First-principles data

r2SCAN molecular dynamics predicts that the recoil ejection of Hf from the surface of bare monoclinic HfO2(-111) (kick 50° from the outward normal at a random open azimuth to the Hf atom, which has 6 Hf-O bonds to the surface and lies 0.91 Å below the highest atom, 1.31 nm² cell at 0 K) (remark: not checked against measurements; may be off, as the trajectory didn't conserve energy well; it probably has to squeeze past another atom) has a threshold recoil energy at which the Hf leaves as HfO2 of 36.9 eV.